DFT results

Crystal; System; Method; Pull-back force on O at 4.48 fs [eV/Å]; Pull-back force on O at 9.16 fs [eV/Å]; Pull-back force on O at 13.35 fs [eV/Å]; Pull-back force on O at 19 fs [eV/Å]; Pull-back force on O at 25.59 fs [eV/Å]; Pull-back force on O at 31.81 fs [eV/Å]
fluorinated bixbyite Y2O3(111), with 3.1 bridging F per nm²; recoil ejection of O from the surface, kick along the outward normal to the O atom, which has 4 O-Y bonds to the surface and lies 1.78 Å below the highest atom, 1.94 nm² cell at 0 K, one trajectory after a recoil of 12.23 eV; r2SCAN molecular dynamics; 2.01; 3.32; 4.21; 3.97; 2.46; 1.70